Computed values

hybrid DFT (HSE06) gives interstitial hydrogen (H_{i}) diffusion in BN in P63/mmc (hexagonal, singly negative) a barrier to migration along the (0 0 1) plane of 0.39 eV. DFT (r2SCAN) predicts that a (100)-oriented surface of Ba3F2O5Sc2 in I4/mmm (Ba3F2O5Sc2-terminated, with Ba3F2O5Sc2 beneath) has a filled surface-state position with respect to the VB maximum of 0.22 eV, a bulk CBM minus lowest unoccupied surface-state energy of 1.26 eV and a scalar surface stress ½ Tr f (positive if tensile) of 1.1 N/m. DFT (r2SCAN) gives 4H-AlN an average volume per atom of 10.4 Å³ per atom. hybrid DFT (HSE06) gives a (10-11)-oriented surface of InMnO3 in P63/mmc (terminated by a half-occupied layer of In, with 2 O beneath, from the bulk band edges) an IP of 5.35 eV.